First-principles data

Within r²SCAN+rVV10, NaTl5Cl6 (C2/m) is found to have an effective mass of holes at an angle of 2° to [101̄] of 0.57 m_0, a mh* along [101] of 1.1 m_0 and a mh* along b of 2.5 m_0.